First-principles data

hexagonal VRu3 [P63/mmc, no. 194] | r²SCAN | bulk modulus: 293 GPa
triclinic Rb3NbTeS3 [P1, no. 1] | HSE06 | calculated band gap: 2.5 eV
tetragonal FeCoB [P4/mbm, no. 127], (001) facet | r²SCAN | surface energy: 2.9 J/m2
hexagonal KSc12Mg12B42 [P-62m, no. 189] | r²SCAN+rVV10 | mean surface energy of the equilibrium shape: 0.78 J/m² | share of the equilibrium shape on its main form of face: 78 % | flatness of the equilibrium shape: 6.49 | elongation of the equilibrium shape: 1 | sphericity of the equilibrium shape: 0.55 | formation energy of a 5 nm particle: -0.416 eV per atom
orthorhombic Mn2FeRh4Sb [Pmmn, no. 59] | r²SCAN | volume: 15 Å³/atom
HoSnGe [Cmcm], (041) surface | r²SCAN | work function: 4.4 eV
monoclinic Mg2Au3TaO6 [C2/m, no. 12] | HSE06 | calculated least direct gap: 2.18 eV | density: 9.79 g/cm³
orthorhombic Li3Ti3Ta5Co8Si8 [Amm2, no. 38], (100) facet, spin-paired calculation | r²SCAN | surface energy: 2.6 J/m2
trigonal Zr3Ta2C2N2 [P-3m1, no. 164], (10-12) facet | r²SCAN | work function: 3.0 eV
cubic CoFe3N4 [P-43m, no. 215] | r²SCAN | density: 5.52 g/cm³ | energy above competing phases: 80 meV/atom | cohesive energy: 4.79 eV/atom | states at Fermi level: 0.23 per eV per atom
orthorhombic Ti2O3F2 [Cmmm, no. 65] | r²SCAN+U+rVV10 | formation energy: -3.4 eV/atom
Ba4Sr3O2(O2)5 [C2/c] | HSE06 | calculated least direct gap: 3.95 eV | calculated band gap with spin-orbit coupling: 3.61 eV | density: 5.21 g/cm³ | energy above competing phases: 63 meV/atom
trigonal Ni4SiTe7 [P3m1, no. 156], (0001) facet, slab: large | r²SCAN | adsorption energy of H by r2SCAN: -0.20 eV
(H3O)2(NO2)(NO3)3 [P1] | r²SCAN+rVV10 | shear modulus: 5 GPa | Young's modulus: 12 GPa
orthorhombic BiSbSe3 [Pnma] | optB86b-vdW | volume: 28 Å³/atom
hexagonal KNb2AsS2 [P-6m2, no. 187] | r²SCAN+rVV10 | shear modulus: 52 GPa | Young's modulus: 133 GPa
Ni2ZnSi [P4/mmm] | r²SCAN | shear modulus: 70 GPa | Young's modulus: 185 GPa
orthorhombic Tm2Ru3Ge5 [Ibam, no. 72], (010) facet | r²SCAN | work function: 4.4 eV
Ag2Pt2O7 [Fd-3m] | r²SCAN | shear modulus: 83 GPa | Young's modulus: 216 GPa
Ge2TeSe [R3m] | HSE06 | calculated least direct gap: 1.14 eV | calculated band gap with spin-orbit coupling: 0.51 eV
Ta2B2C [R-3m], (01-15) surface | r²SCAN | work function: 4.1 eV
tetragonal Sc2AsP [P4/nmm, no. 129], (001) facet, slab: large | the study of adsorption in BEEF-vdW (on RPBE's structures) | spread of the adsorption energy of O over BEEF-vdW's ensemble: 0.26 eV
rhombohedral Pb4PtIr3O14 [R-3m, no. 166], neutral O vacancy defect (Vac_O) | r²SCAN | change of the net moment by a vacancy: 0.00 μB
RbTmZrSe4 [P-1] | HSE06 (remark: 4f levels left out) | calculated band gap: 2.0 eV